First-principles data

When monoclinic HgMoO4 (mercuric molybdate) in C2/c (+0.8% uniaxial strain along [100]) is calculated with DFT (r2SCAN), the mean ε_trans is -0.489 %.
We ran DFT (r2SCAN) on Hf2MnRh in P4/mmm (-1.6% uniaxial strain along [110]) and found that its mean ε_trans is 0.517 %.
We ran DFT (r2SCAN) on hexagonal Ca3As2P in P-62m (+0.75% uniaxial strain along [0001]) and found that its mean ε_trans is -0.134 %.
We ran DFT (r2SCAN) on tetragonal AgZn2InO4 in I-42m (-1% uniaxial strain along [110]) and found that its mean ε_trans is 0.363 %.
We ran DFT (r2SCAN) on rhombohedral Ge6SiC in R3m (+1% uniaxial strain along [0001]) and found that its mean ε_trans is -0.163 %.
We ran r²SCAN+D3(BJ) on tellurantimony (diantimony tritelluride) (+1.6% uniaxial strain along [1-100]) and found that its mean ε_trans is -0.528 %.
We ran DFT (r2SCAN) on trigonal Ga4NP2Sb in P3m1 (+2% uniaxial strain along [1-100]) and found that its mean ε_trans is -0.657 %.
When rhombohedral Na2PbHgCl6 in R3 (-0.75% uniaxial strain along [1-100]) is calculated with DFT (r2SCAN), the mean ε_trans is 0.293 %.
We ran DFT (r2SCAN) on trigonal Al4AsSb3 in P3m1 (-1.5% uniaxial strain along [0001]) and found that its mean ε_trans is 0.296 %.
We ran DFT (r2SCAN) on trigonal CV2 in P-3m1 (-2.4% uniaxial strain along [11-20]) and found that its mean ε_trans is 0.591 %.
When trigonal Si3C in P-3m1 (+1% uniaxial strain along [11-20]) is calculated with DFT (r2SCAN), the mean ε_trans is -0.192 %.
We ran DFT (r2SCAN) on hexagonal LiNbO2 (lithium niobite) in P6_3/mmc (+2% uniaxial strain along [11-20]) and found that its mean ε_trans is -0.375 %.
When W8Hg in I4/mmm (+3.6% uniaxial strain along [001]) is calculated with DFT (r2SCAN), the mean ε_trans is -1.177 %.
When hexagonal MoN2 (molybdenum dinitride) in P6_3/mmc (-1.2% uniaxial strain along [11-20]) is calculated with DFT (r2SCAN), the mean ε_trans is 0.263 %.
When tetragonal B7NP6 in I-4m2 (-2.4% uniaxial strain along [001]) is calculated with hybrid DFT (HSE06), the mean ε_trans is 0.481 %.
When tetragonal BeZnGe2As4 in I-4 (-1% uniaxial strain along [110]) is calculated with hybrid DFT (HSE06), the mean ε_trans is 0.204 %.